interstitial H in amorphous InGaZnO4 (cooling rate of 3 × 10¹² K/s), simulation cell of 168 atoms, sample ID 4 | HSE06 (relaxed in HSE06) (remark: a learned potential made the glass; not checked against measurements; the RPA puts such levels lower in energy) | (+1/-1) transition level below the conduction band minimum (most stable site for each charge state, hydride only for charge -1) -0.90 eV | (+1/-1) charge transition level below the conduction band minimum, between the most stable site of each charge state -0.71 eV
O vacancy in amorphous In–Ga–O with a cation ratio In:Ga of 1:5, site-averaged value | r²SCAN (remark: a learned potential made the glass; not checked against measurements; the RPA puts such levels lower in energy) | Ec − ε(2+/0) -0.03 eV | Ec − E(+2/0), both charge states taken after any downhill hop -0.28 eV | +2/0 transition level below the conduction band, with both charges kept at one site 0.10 eV
a-InGaZnO (In:Ga:Zn = 1:3:6) with one O atom replaced by Cl, O site, original bond lengths 1.83 Å (Ga) and 1.94, 1.94, 2.40 Å (Zn) | DD-PBE0 (remark: a learned potential made the glass; not checked against measurements; one site in one model; includes a lasting rearrangement of the glass) | Ec − ε(+/−) -0.26 eV
interstitial O in amorphous In-Ga-Zn oxide (In:Ga:Zn = 1:4:1), at a site where it rests at charge 0 as a peroxide ion, with O bonded to Ga at 1.95 Å, Ga at 2.09 Å, and O bonded to Ga at 1.92 Å, Ga at 1.96 Å | HISS (remark: a learned potential made the glass; not checked against measurements, and a related check on crystals missed; one site in one model) | Ec − ε(0/2−) 2.01 eV | ε(0/2−) − Ev 1.70 eV
oxygen interstitial defect in amorphous In-Ga-Zn oxide of metal composition In:Ga:Zn = 3:2:1, site giving a peroxo group in the 0 state, bound through one O to two In at 2.10 and 2.12 Å and through the other to Zn at 2.18 Å and In at 2.21 Å | HSE06 (relaxed in HSE06) (remark: a learned potential made the glass; not checked against measurements, and a related check on crystals missed; the RPA puts such levels lower in energy; one site in one model) | Ec − ε(0/2−) 0.85 eV
an interstitial O2 molecule in amorphous In-Ga-Zn oxide (In:Ga:Zn = 10:1:1), at a site beside a void where it rests at charge 0 as a triplet O2 molecule, with O bonded to no metal, and O bonded to no metal | HSE06 (relaxed in HSE06) (remark: a learned potential made the glass; not checked against measurements, and a related check on crystals missed; one site in one model) | Ec − ε(0/−) 0.36 eV
self-trapped holes (a peroxide at charge +2) in amorphous In-Zn oxide (In:Zn = 2:1), on atoms within a few Å of an O site at the top of the valence band, originally bonded to Zn at 1.90 Å, Zn at 2.06 Å, In at 2.19 Å, In at 2.34 Å | r²SCAN (remark: a learned potential made the glass; not checked against measurements, and a related check on crystals missed; a single hole may be bound too weakly; one site in one model) | Ec − ε(2+/+) 0.75 eV | ε(2+/+) − Ev 0.16 eV
Nb atom occupying the B lattice site of a freestanding h-BN single layer | r2SCAN+rVV10 (remark: the conduction band edge is a weakly bound state; such values missed their lab check) | Ec − ε(2+/+) 6.88 eV | Ec − ε(+/0) 3.78 eV | Ec − ε(0/−) 1.05 eV